Calculated properties

A surface Hf atom (bonded to 5 O, and to O of the adsorbate; 1.9 Å below the adsorbate-free surface's top heavy atom) beside reacted EtOH (split into C2H5O (on Hf) and H (on O)) on clean amorphous HfO2 surface (surface coverage 0.84 nm⁻²) was studied in HSE06 ΔSCF on r²SCAN+rVV10 geometries (remark: its lab check passed, but had no case like this; one small patch, and a learned potential made the glass; other products may be lower; less sure for a transition metal in a compound), where its binding energy offset of the hafnium 4f7/2 photoemission peak from the substrate's own peak equals -0.19 eV.